Simulation summary

At the LAK level, Mg3Cd3Se5S (P31m) shows a mixing enthalpy with respect to P3m1 MgCdS2 and P3m1 MgCdSe2 of 1.602 meV atom⁻¹.